First-principles data

With HSE06 on r2SCAN geometries, we obtain for an In atom (with a share of the trapped electrons; neighbours O at 2.15 and 2.28 Å; nearest metal In at 3.42 Å; 3.87 Å from the defect) at an O vacancy holding one H (charge -1; as H on metal; the missing O was bonded to 1 Ga and 2 Zn; nearest metals Ga at 1.8 Å, Zn at 2.3 Å, Zn at 2.7 Å, In at 3.1 Å and Ga at 3.8 Å) in amorphous InGaZnO4 of low density (4.75 g/cm³) (remark: such values missed their lab check, which had only other elements; a learned potential made the glass; metals trap two of the electrons, and in HSE06 such forms are almost never as stable as charge +1; the sign means little, as η is near 1) a quadrupole coupling C_Q of ¹¹⁵In of 392 MHz and a field-gradient asymmetry η of 0.91.